Computed values

r²SCAN (VASP, relaxed, force limit: 0.012) predicts that the boron dopant replacing silicon at film site 11, next to 7 Ti and 2 Si atoms, in sample 7 of an amorphous Ti0.50Si0.50 contact to silicon has a dopant segregation energy referenced to the bulk of -0.41 eV, a change in electron Schottky barrier height of -0.057 eV and a V_doped − V_undoped of -12.4 Å3.

r²SCAN (VASP, relaxed, k points: 4) gives As for Si in the film (site 8, with 7 Ti and 1 Si as neighbours) at a contact of amorphous Ti0.50Si0.50 on Si, sample 1 a dopant segregation energy referenced to the bulk of -1.16 eV, a change in electron Schottky barrier height of 0.017 eV and a V_doped − V_undoped of 2.71 Å3.

r²SCAN (our DFT code, unrelaxed, k points: 4) gives P substituting for Si in plane 1 (site 1, 4 Si neighbors) at the a-Ti0.33Si0.67/Si interface, sample 3 a dopant segregation energy referenced to the bulk of -0.51 eV and a change in electron Schottky barrier height of -0.367 eV.